compound & system & functional & remark & ¹⁷O quadrupole coupling C_Q (eQV_zz/h) [MHz] & quadrupolar asymmetry \\
\hline
amorphous-phase InGaZnO$_{4}$ & O atom (bonded to 3 In; to 4 In without the defect; 2.45 Å from the defect) at an O vacancy holding one H (charge -1; as H on metal; the missing O was bonded to 3 In and 1 Zn; nearest metals In at 2.1 Å, Zn at 2.3 Å, In at 2.5 Å, In at 2.8 Å and Ga at 3.0 Å) & DFT-r2SCAN & such values missed their lab check; a learned potential made the glass; it may ionize in a larger cell; metals trap two of the electrons, and in HSE06 such forms are almost never as stable as charge +1; includes a lasting rearrangement of the glass & 6.20 & 0.78 \\